Calculated properties

Task: estimate the hybrid DFT (HSE06) result for an oxygen self-interstitial in InGaZnO₄ (P2/m) (Ga and Zn ordered in rows, charge +1, spin 1/2, about Cs symmetry, nucleus: In with 6 O at 2.16 to 2.24 Å, 4.64 Å from the atom with the most spin) (remark: the state is in doubt; the isotropic part lacks core polarization).
Answer: ¹¹⁵In hyperfine A-tensor eigenvalue with the smallest absolute value -9.90 MHz, principal ¹¹⁵In hyperfine coupling constant of intermediate magnitude -10.4 MHz and A(¹¹⁵In) principal value (largest in magnitude) -10.6 MHz

Task: estimate the hybrid DFT (HSE06) result for a defect pair of a nitrogen dopant on an oxygen site and a fluorine interstitial defect in bixbyite In₂O₃ (charge -1, spin 1/2, about C1 symmetry, nucleus: In with 5 O at 2.14 to 2.29 Å and 1 N at 2.18 Å, 2.18 Å from the atom with the most spin) (remark: a lower, rearranged state exists; the isotropic part lacks core polarization).
Answer: ¹¹⁵In hyperfine A-tensor eigenvalue with the smallest absolute value -160 MHz, principal ¹¹⁵In hyperfine coupling constant of intermediate magnitude -162 MHz and A(¹¹⁵In) principal value (largest in magnitude) -171 MHz